Simulation summary

With Meep, on r2SCAN with the gap of HSE06, we obtain for orthorhombic Fe2CuSe3 (space group #62) an extinction ratio of the wire-grid polariser at a wavelength of 193 nm of 38.2 dB and a wire-grid polarizer transmittance at 193 nm of 29 %.